First-principles data

MgY2Se3, thin (001)-oriented layer, about 9 Å thick (on the ordered crystal's own axes), with Lu for the outermost Y / SG4 / N(E) within ~0.2 eV of EF 0.568 states/eV per atom
HfZrNb2N4 [P3m1, No. 156], neutral niobium on the zirconium site (Nb_{Zr}), 32-atom cell / DFT (PBEsol) / N(E) within ~0.4 eV of EF 0.289 states/eV per atom
Mg9InSn2 [P4/mmm, No. 123], neutral hydrogen interstitial (H_{i}), 24-atom cell, from the pure elements / r2SCAN meta-GGA / E_f 0.2 eV
Ti2VSe6 [C2/m, No. 12], two-dimensional (2D) nanosheet, 1 layer / HISS / theoretical bandgap 0.0 eV
NbCr2Mn3Ru6 [C2/m, No. 12] / DFT (PBEsol) / net magnetization 1.1 μB per atom
FeCo2Ni5 [Cmmm, No. 65] / PET-OMat-S (machine-learned potential) / S-wave velocity of the polycrystalline material 3.185 km/s / Debye temperature from elastic constants 477.0 K
Sr4RhAg(001) slab [C2/c, No. 15], 11.5 Å film / optB88-vdW / work function Φ 1.3 eV
Mg4AlNbO8 [F-43m, No. 216], neutral vacancy on the niobium sublattice (V_{Nb}), 56-atom cell, from the pure elements / SCAN+rVV10 (remark: doubtful: it includes the strain energy of another functional's geometry) / E_f 17.8 eV
Mg2Cd2S3Se [R3m, No. 160] / r2SCAN meta-GGA / lattice constant a 4.124 Å / length of lattice vector c 40.49 Å
orthorhombic FeSi2, silicon-site sulfur (S_{Si}) (site 2 of 2), 1 in 16 / DFT (PBEsol) / lattice constant a 9.856 Å / cell length b 7.707 Å / length of lattice vector c 7.758 Å / average of the 9 shortest interatomic distances from the doping site 2.467 Å / relative change in volume per atom 0.877 %
MoCo5Pt6 [Immm, No. 71] / DFT (PBEsol) / lowest Γ-point phonon frequency excluding acoustic modes (imaginary reported as negative) 90.82 cm⁻¹
MgCrO3(10-11) slab [R-3, No. 148], 8.2 Å film / DFT-LDA / highest spin moment of any atom 2.366 μB